DFT results

Crystal	Space group	System	lab value	Theory	Remark	Result
FeGa$_{2}$	Pmmm, orthorhombic	-	-	PBEsol	-	incompressibility 123 GPa
MgLaMn$_{2}$Al	I$\bar{4}$m2, tetragonal	-	-	PBEsol	without LO-TO splitting	maximum zone-center phonon frequency (no LO-TO splitting) 301 1/cm
ScAl$_{2}$Ga$_{2}$N$_{5}$	R3m, rhombohedral	-	-	HSE06	-	density 4.430 g/cm3; avg. NN distance r$_{NN}$ 1.931 Å; a-axis lattice constant 3.189 Å; lattice parameter c 39.37 Å; average Al-site bond length (4 nearest neighbors) 1.925 Å
Ga$_{4}$AlP$_{3}$As$_{2}$	Imm2, orthorhombic	-	-	HSE06	-	calculated minimum vertical band gap 1.963 eV; reciprocal of the direction-averaged inverse hole effective mass 0.305 m₀
magnesium metastannate	P2$_{1}$/m, monoclinic	(001) plane strained biaxially by -3%	MgSnO3 (phase not stated): optical gap 3.38 eV (film, direct allowed, spray-deposited from 1:1 Mg:Sn solution, annealed at 500 C, Tauc plot)	SOGGA11-X	-	calculated electronic band gap 5.13 eV
Cu$_{2}$N$_{2}$C$_{2}$SO	Pm, monoclinic	-	-	rVV10	-	VRH shear modulus G 5.24 GPa; Hill-averaged Young's modulus 14.14 GPa; Poisson's ratio (Hill) 0.349; polycrystalline P-wave velocity 2.776 km s⁻¹; shear sound speed (polycrystalline) 1.337 km s⁻¹
La$_{6}$Zn$_{4}$AlGa	I4/mmm, tetragonal	-	-	r2SCAN	-	DOS near E$_{F}$ (about ±0.4 eV) 0.870 states/eV per atom
Na$_{2}$LiInI$_{4}$	I4/mmm, tetragonal	-	-	WC	-	elastic stiffness c13 6.93 GPa; elastic stiffness c33 44.30 GPa; elastic stiffness c44 5.35 GPa; Poisson's ratio (Hill) 0.298; polycrystalline P-wave velocity 2.695 km s⁻¹; shear sound speed (polycrystalline) 1.446 km s⁻¹
ScCu5	P6/mmm	-	-	HSE06	-	lowest zone-center optical phonon frequency (negative if imaginary) 41.08 1/cm
Sr$_{2}$ZrSnO$_{6}$	Pm, monoclinic	-	-	PBEsol	-	formation energy per atom -2.71 eV per atom
Sr$_{2}$IrGaN	P4/mmm, tetragonal	-	-	PBEsol	-	mean atomic volume 21.6 Å³/atom
InB3As2Sb2	P-4m2	on the lattice of InB3P2Sb2	-	r2SCAN+SOC	-	DOS near E$_{F}$ (about ±0.2 eV) 0.022 states/eV per atom